DFT results

Q: What does HSE06 give for a vacancy of C next to interstitial H in 4H-SiC in P63mc (on the quasi-cubic site of C, net spin 1 μB at charge 0 and 0 μB at charge -1) (remark: such values missed their lab check)?
A: The relaxation energy in charge state 0, from the equilibrium geometry of charge state -1 is 0.46 eV, the electron–phonon coupling strength (Huang–Rhys factor) in charge state 0, from the geometry of charge state -1 is 8.8, the effective vibrational quantum ħΩ at charge 0 along the generalized coordinate Q between charge states 0 and -1 is 45 meV, the relaxation energy in charge state -1, from the equilibrium geometry of charge state 0 is 0.41 eV, the electron–phonon coupling strength (Huang–Rhys factor) in charge state -1, from the geometry of charge state 0 is 7.9 and the effective vibrational quantum ħΩ at charge -1 along the generalized coordinate Q between charge states 0 and -1 is 45 meV.

Q: What does ωB97X-D3(BJ) give for the transition state of the gas-phase ligand exchange SiH2(CH3)2 + AlH3 → SiH3CH3 + AlH2(CH3) (singlet path)?
A: The imaginary-mode wavenumber (magnitude) is 298 cm⁻¹, the Si–Al bond length (additional bond between the reactants) is 2.63 Å, the bond order (Mayer) of the additional Si···Al bonding interaction between the reactants is 0.32 and the Hirshfeld charge of the first reactant fragment is 0.07 e.